Within r²SCAN, lutetium gallium oxide (LuGaO3) (No. 194) is found to have a density of 8.092 g/cc, a mean distance to the closest neighbouring atom of 1.989 Å, a unit-cell parameter a of 3.442 Å, a lattice constant c of 11.71 Å and a mean distance between the gallium site and the 5 closest atoms of 1.956 Å. Measurements on LuGaO3 (phase not stated) find a density of 8.8 g/cm³.
strontium calcium zirconium oxide (SrCaZr2O6) (No. 65) was studied in r²SCAN, where its density equals 4.963 g/cc, its mean distance to the closest neighbouring atom equals 2.179 Å, its unit-cell parameter a equals 8.049 Å, its length of lattice vector b equals 8.118 Å, its lattice constant c equals 4.160 Å and its mean distance between the strontium site and the 8 closest atoms equals 2.713 Å.
Within GGA-PBEsol, HgLiPO4 (No. 62) is found to have a density of 5.939 g/cc, a mean distance to the closest neighbouring atom of 1.731 Å, a unit-cell parameter a of 11.00 Å, a length of lattice vector b of 6.402 Å, a lattice constant c of 4.806 Å and a mean distance between the mercury site and the 6 closest atoms of 2.370 Å.
NbTi3Si8 (Pmm2) was studied in GGA-PBEsol, where its density equals 4.531 g/cc, its mean distance to the closest neighbouring atom equals 2.496 Å, its unit-cell parameter a equals 3.520 Å, its length of lattice vector b equals 3.572 Å, its lattice constant c equals 13.44 Å and its mean distance between the niobium site and the 10 closest atoms equals 2.698 Å.
Within GGA-PBEsol, manganese bismuth iron oxide (MnBiFe2O6) (No. 146) (remark: not the ground state) is found to have a density of 6.941 g/cc, a mean distance to the closest neighbouring atom of 1.967 Å, a unit-cell parameter a of 5.248 Å, a lattice constant c of 14.19 Å and a mean distance between the manganese site and the 6 closest atoms of 1.930 Å.
lutetium copper silicide (LuCu2Si2) (No. 139) was studied in GGA-PBEsol, where its density equals 8.028 g/cc, its mean distance to the closest neighbouring atom equals 2.453 Å, its unit-cell parameter a equals 3.865 Å, its lattice constant c equals 9.923 Å and its mean distance between the lutetium site and the 16 closest atoms equals 3.055 Å. When it is measured, a = 3.907, c = 9.995 Å (ThCr2Si2 type, powder, 300 K, X-ray diffraction).
InSc3N4 (Pmm2) was studied in GGA-PBE, where its density equals 4.557 g/cc, its mean distance to the closest neighbouring atom equals 2.148 Å, its unit-cell parameter a equals 3.744 Å, its length of lattice vector b equals 4.577 Å, its lattice constant c equals 6.501 Å and its mean distance between the scandium site and the 4 closest atoms equals 2.184 Å.
titanium tungsten silicide (TiWSi4) (No. 65) was studied in r²SCAN, where its density equals 6.959 g/cc, its mean distance to the closest neighbouring atom equals 2.619 Å, its unit-cell parameter a equals 4.550 Å, its length of lattice vector b equals 7.954 Å, its lattice constant c equals 4.537 Å and its mean distance between the titanium site and the 10 closest atoms equals 2.632 Å.
Within GGA-PBE, Co12ZnAl3 (P4/mmm) is found to have a density of 7.742 g/cc, a mean distance to the closest neighbouring atom of 2.525 Å, a unit-cell parameter a of 3.578 Å, a lattice constant c of 14.30 Å and a mean distance between the cobalt site and the 12 closest atoms of 2.529 Å.
CdSnO2 (P4mm) was studied in r²SCAN+D3(BJ), where its density equals 6.542 g/cc, its mean distance to the closest neighbouring atom equals 2.186 Å, its unit-cell parameter a equals 3.887 Å, its lattice constant c equals 4.421 Å and its mean distance between the cadmium site and the 4 closest atoms equals 2.233 Å.
intermetallic PtAl4 (No. 68) was studied in GGA-PBEsol, where its density equals 5.744 g/cc, its mean distance to the closest neighbouring atom equals 2.536 Å, its unit-cell parameter a equals 5.498 Å, its length of lattice vector b equals 11.59 Å, its lattice constant c equals 5.499 Å and its mean distance between the aluminum site and the 2 closest atoms equals 2.554 Å.
Within GGA-PBE, Ta7W (Im-3m) (+1.5% biaxial strain in the (001) plane) is found to have a density of 16.61 g/cc, a mean distance to the closest neighbouring atom of 2.867 Å, a min. Ta–1NN distance of 2.867 Å, a longest Ta–neighbour distance in the first coordination sphere of 2.867 Å and an εzz (z normal to the (001) plane) of -1.742 %.
fluorite CdF2 was studied in GGA-PBE, where its density equals 6.081 g/cc, its mean distance to the closest neighbouring atom equals 2.372 Å, its unit-cell parameter a equals 5.477 Å and its mean distance between the cadmium site and the 8 closest atoms equals 2.372 Å. In experiments on it, the density is 6.33 g/cm³ (298 K) and a = 5.388 Å (cubic).
Sc3BBi (No. 221) was studied in GGA-PBEsol, where its density equals 5.944 g/cc, its mean distance to the closest neighbouring atom equals 2.505 Å, its unit-cell parameter a equals 4.627 Å and its mean distance between the bismuth site and the 12 closest atoms equals 3.272 Å.
MnTe (P63/mmc) (+1% uniaxial strain along [11-20]) was studied in GGA-PBEsol (remark: not the ground state), where its density equals 7.239 g/cc and its mean transverse normal strain equals -0.283 %. In the lab, unstrained MnTe (hexagonal, P63/mmc) shows a density of 6 g/cm³ (298 K).
Within rev-vdW-DF2, molybdenum titanium sulfide (MoTiS4) (No. 187) is found to have a density of 4.107 g/cc, a mean distance to the closest neighbouring atom of 2.419 Å, a unit-cell parameter a of 3.239 Å, a lattice constant c of 12.11 Å and a mean distance between the titanium site and the 6 closest atoms of 2.415 Å.
Cu2SSe (No. 166) was studied in GGA-PBEsol, where its density equals 6.604 g/cc, its mean distance to the closest neighbouring atom equals 2.436 Å, its unit-cell parameter a equals 3.477 Å, its lattice constant c equals 17.16 Å and its mean distance between the copper site and the 6 closest atoms equals 2.466 Å.
Sc2AuCdGe2 (Pmm2) was studied in GGA-PBEsol, where its density equals 8.198 g/cc, its mean distance to the closest neighbouring atom equals 2.691 Å, its unit-cell parameter a equals 3.217 Å, its length of lattice vector b equals 4.438 Å, its lattice constant c equals 7.728 Å and its mean distance between the cadmium site and the 3 closest atoms equals 2.598 Å.
Within GGA-PBEsol, Cd3SnS4 (Cmmm) is found to have a density of 5.876 g/cc, a mean distance to the closest neighbouring atom of 2.713 Å, a unit-cell parameter a of 7.739 Å, a length of lattice vector b of 10.96 Å, a lattice constant c of 3.893 Å and a mean distance between the tin site and the 2 closest atoms of 2.798 Å.
Sn2FeNbO6 (P4/mmm) was studied in GGA-PBEsol, where its density equals 6.607 g/cc, its mean distance to the closest neighbouring atom equals 2.080 Å, its unit-cell parameter a equals 3.934 Å, its lattice constant c equals 7.828 Å and its mean distance between the tin site and the 12 closest atoms equals 2.787 Å.
hafnium tantalum titanium silicide (HfTaTi2Si4) (No. 47) was studied in GGA-PBEsol, where its density equals 7.699 g/cc, its mean distance to the closest neighbouring atom equals 2.594 Å, its unit-cell parameter a equals 3.642 Å, its length of lattice vector b equals 4.462 Å, its lattice constant c equals 7.532 Å and its mean distance between the tantalum site and the 12 closest atoms equals 2.839 Å.
Within GGA-PBE, Ga3B2P5 (No. 160) is found to have a density of 3.753 g/cc, a mean distance to the closest neighbouring atom of 2.137 Å, a unit-cell parameter a of 3.622 Å, a lattice constant c of 45.06 Å and a mean distance between the boron site and the 4 closest atoms of 2.124 Å.
Within r²SCAN, Zn2PbSeTe2 (No. 8) is found to have a density of 6.038 g/cc, a mean distance to the closest neighbouring atom of 2.637 Å, a unit-cell parameter a of 15.98 Å, a length of lattice vector b of 4.354 Å, a lattice constant c of 10.71 Å and a cell angle beta (conventional cell) of 97.23 deg.
Within r²SCAN, NaBaHfBiO6 (P42/mmc) is found to have a density of 7.502 g/cc, a mean distance to the closest neighbouring atom of 2.232 Å, a unit-cell parameter a of 5.858 Å and a lattice constant c of 8.306 Å.